Task: estimate the PBEsol+DMFT result for Pd_Ag in chalcopyrite silver thiogallate (Pd doping level: 25%).
Answer: largest paramagnetic-state d-shell local moment at long times 0.697 μ_B and largest instantaneous d-shell magnetic moment 0.910 μ_B